* gaseous FeI2(CO)2⁻, quartet, anion of: dicarbonyldiiodoiron: ωB97X-D3(BJ) distance from central Fe to ligand I 2.593 Å, distance from central Fe to ligand C 1.932 Å, carbon–iron–carbon angle 89 degrees, smallest C–Fe–I bond angle 108 degrees, maximum bond angle θ(C-Fe-I) 109 degrees, iodine–iron–iodine angle 127 degrees
* gaseous FeI: PBE0-D3(BJ) (remark: a ground state's spin is unsure) Fe-L bond length (L bound through I) 2.430 Å, intrinsic atomic orbital charge on the central Fe 0.49 e, QTAIM charge on the central Fe 0.49 e